DFT results

formula; space group; method; remark; ΔH_mix relative to Zr3O2 (R-3c) and Zr3N2 (R-3c) [meV atom⁻¹]
rhombohedral N1 O3 Zr6; R3, no. 146; BLYP; doubtful: it includes the strain energy of another functional's geometry; -9.381